compound; case; theory; remark; directionally averaged long-wavelength refractive index
CuAu-ordered Ga2PAs; -2% biaxial strain parallel to (001); DFT (PBEsol); doubtful; 3.459